First-principles data

We ran r²SCAN on Tl2MnAs2S5 in Cmce and found that its slope of Eg versus pressure is -63.3 meV/GPa, its calculated bandgap volume deformation potential αV is 1.26 eV, its calculated direct band gap deformation potential ∂Eg,dir/∂ln V is 1.71 eV, its d ln μ/d ln V of the magnetic moment μ is 0.06 and its inverse volume compressibility is 19.9 GPa. When Lu2Mo3O12 in C2/c, No. 15 is calculated with r²SCAN, the slope of Eg versus pressure is 9.8 meV/GPa, the calculated bandgap volume deformation potential αV is -0.83 eV, the calculated direct band gap deformation potential ∂Eg,dir/∂ln V is -0.51 eV and the inverse volume compressibility is 84.2 GPa. When LuCu2O4 in I4_1/a, No. 88 is calculated with r²SCAN, the slope of Eg versus pressure is -4.2 meV/GPa, the calculated bandgap volume deformation potential αV is 0.76 eV, the calculated direct band gap deformation potential ∂Eg,dir/∂ln V is 0.65 eV, the d ln μ/d ln V of the magnetic moment μ is 0.19 and the inverse volume compressibility is 180 GPa. When CsLuP2O7 in P21/c is calculated with r²SCAN, the slope of Eg versus pressure is 88.1 meV/GPa, the calculated bandgap volume deformation potential αV is -3.88 eV, the calculated direct band gap deformation potential ∂Eg,dir/∂ln V is -5.25 eV and the inverse volume compressibility is 44.0 GPa. When YbCrTeO6 in P-31c, No. 163 is calculated with r²SCAN+U, the slope of Eg versus pressure is 16.7 meV/GPa, the calculated bandgap volume deformation potential αV is -2.58 eV, the calculated direct band gap deformation potential ∂Eg,dir/∂ln V is -2.52 eV, the d ln μ/d ln V of the magnetic moment μ is -0.10 and the inverse volume compressibility is 154 GPa. We ran r²SCAN on elpasolite Cs2KYF6 and found that its slope of Eg versus pressure is 163 meV/GPa, its calculated bandgap volume deformation potential αV is -5.62 eV, its calculated direct band gap deformation potential ∂Eg,dir/∂ln V is -5.62 eV and its inverse volume compressibility is 34.4 GPa. We ran r²SCAN+U on ZnVO(SeO3)2 in P2_1/c, No. 14 and found that its slope of Eg versus pressure is -134 meV/GPa, its calculated bandgap volume deformation potential αV is 4.58 eV, its calculated direct band gap deformation potential ∂Eg,dir/∂ln V is 4.57 eV, its d ln μ/d ln V of the magnetic moment μ is 0.27 and its inverse volume compressibility is 34.2 GPa. We ran r²SCAN on CaMg2As2 in P-3m1, No. 164 and found that its slope of Eg versus pressure is -23.2 meV/GPa, its calculated bandgap volume deformation potential αV is 1.27 eV, its calculated direct band gap deformation potential ∂Eg,dir/∂ln V is -4.93 eV and its inverse volume compressibility is 54.6 GPa. When Zn3BeS4 in R3m is calculated with r²SCAN, the slope of Eg versus pressure is 56.7 meV/GPa, the calculated bandgap volume deformation potential αV is -4.65 eV, the calculated direct band gap deformation potential ∂Eg,dir/∂ln V is -4.65 eV and the inverse volume compressibility is 82.1 GPa. When Ag3In(AsO4)2 in C2/m, No. 12 is calculated with r²SCAN, the slope of Eg versus pressure is 6.0 meV/GPa, the calculated bandgap volume deformation potential αV is -0.58 eV, the calculated direct band gap deformation potential ∂Eg,dir/∂ln V is -0.84 eV and the inverse volume compressibility is 96.1 GPa. When Ba3(BO3)Br3 in P-1, No. 2 is calculated with r²SCAN+rVV10, the slope of Eg versus pressure is 74.3 meV/GPa, the calculated bandgap volume deformation potential αV is -2.71 eV, the calculated direct band gap deformation potential ∂Eg,dir/∂ln V is -2.66 eV and the inverse volume compressibility is 36.4 GPa. We ran r²SCAN+rVV10 on Li2CeBr6 in P-31m and found that its slope of Eg versus pressure is -1.3 meV/GPa, its calculated bandgap volume deformation potential αV is 0.02 eV, its calculated direct band gap deformation potential ∂Eg,dir/∂ln V is -0.01 eV and its inverse volume compressibility is 15.4 GPa. We ran r²SCAN+rVV10 on ScPSe2S2 in P-1, No. 2 and found that its slope of Eg versus pressure is -152 meV/GPa, its calculated bandgap volume deformation potential αV is 2.74 eV, its calculated direct band gap deformation potential ∂Eg,dir/∂ln V is 3.31 eV and its inverse volume compressibility is 18.0 GPa. We ran r²SCAN on BaIn2O4 in Pnma and found that its slope of Eg versus pressure is 41.3 meV/GPa, its calculated bandgap volume deformation potential αV is -5.74 eV, its calculated direct band gap deformation potential ∂Eg,dir/∂ln V is -6.16 eV and its inverse volume compressibility is 139 GPa. We ran r²SCAN on LaMnInS3 in Pnma, No. 62 and found that its slope of Eg versus pressure is -79.8 meV/GPa, its calculated bandgap volume deformation potential αV is 3.27 eV, its calculated direct band gap deformation potential ∂Eg,dir/∂ln V is 2.40 eV, its d ln μ/d ln V of the magnetic moment μ is 0.14 and its inverse volume compressibility is 41.0 GPa. When ADP (NH6PO4) in I-42d, No. 122 is calculated with r²SCAN, the slope of Eg versus pressure is 141 meV/GPa, the calculated bandgap volume deformation potential αV is -4.60 eV, the calculated direct band gap deformation potential ∂Eg,dir/∂ln V is -4.74 eV and the inverse volume compressibility is 32.7 GPa. As measured, NH6PO4 (I-42d) has a bulk modulus of 27.9 GPa.